First-principles data

Q: What does DFT (r2SCAN) give for the barium nickel silicide Ba$_2$Ni$_3$Si$_5$ (Ibam, No. 72)?
A: The mean Ba Bader volume is 27.1 Å³, the mean Ni Bader volume is 16.0 Å³ and the mean Si Bader volume is 19.4 Å³.

Q: What does DFT (r2SCAN) give for Ca3Ni2Sn7 (Cmmm)?
A: The mean Ca Bader volume is 15.0 Å³, the mean Ni Bader volume is 17.6 Å³ and the mean Sn Bader volume is 29.9 Å³.

Q: What does DFT (r2SCAN) give for LaRh4Se8 (R-3m)?
A: The mean La Bader volume is 21.7 Å³, the mean Rh Bader volume is 15.8 Å³ and the mean Se Bader volume is 27.7 Å³.

Q: What does DFT (r2SCAN) give for the Ba-Mg-Ag compound Ba$_2$MgAg (Cmcm, No. 63)?
A: The mean Ba Bader volume is 35.2 Å³, the mean Mg Bader volume is 29.3 Å³ and the mean Ag Bader volume is 47.5 Å³.

Q: What does DFT (r2SCAN) give for the Pt-Au compound Pt$_3$Au$_7$ (C2/m, No. 12)?
A: The mean Pt Bader volume is 17.1 Å³ and the mean Au Bader volume is 16.7 Å³.

Q: What does r2SCAN+rVV10 give for GeVTe$_4$ (Cmc2$_1$, No. 36)?
A: The mean Ge Bader volume is 18.5 Å³, the mean V Bader volume is 11.7 Å³ and the mean Te Bader volume is 34.4 Å³.

Q: What does DFT (r2SCAN) give for the Fe-Ni-Cu compound Fe$_5$Ni$_4$Cu (P$\bar{1}$, No. 2)?
A: The mean Fe Bader volume is 11.0 Å³, the mean Ni Bader volume is 11.8 Å³ and the mean Cu Bader volume is 11.3 Å³.

Q: What does DFT (r2SCAN) give for RbSc5S8 (C2/m)?
A: The mean Rb Bader volume is 29.2 Å³, the mean Sc Bader volume is 10.1 Å³ and the mean S Bader volume is 30.0 Å³.